Calculated properties

Compound  System  Method  Remark  Result
low-density non-crystalline InGaZnO4 (mass density 5.53 g/cm³)  Ga atom (with a share of the trapped electrons; neighbours O at 1.87 and 2.03 Å; nearest metal Zn at 2.53 Å; 3.81 Å from the defect) at interstitial H (charge -1; as a hydroxyl; nearest metals Ga at 2.2 Å, Zn at 2.4 Å, In at 2.7 Å, Ga at 2.8 Å and Zn at 2.9 Å)  LAK on r²SCAN geometries  such values missed their lab check; a learned potential made the glass; metals trap two of the electrons, and in HSE06 such forms are almost never as stable as charge +1; includes a lasting rearrangement of the glass; the sign means little, as η is near 1  quadrupole coupling C_Q of ⁷¹Ga 44.8 MHz; field-gradient asymmetry η 1
OH-terminated α-cristobalite SiO2(101) with 4.9 single Si-OH groups per nm²  band of the umbrella of CH3 bonded to Ga (2 modes per cell) at the reacting site after the step O-H* + GaMe3 → O-GaMe2* + CH4, slab model with a cell area of 1.6 nm²  r²SCAN+rVV10  not checked against measurements; the product may have lower forms  infrared intensity (per cell, field normal to the surface) 4.8 km/mol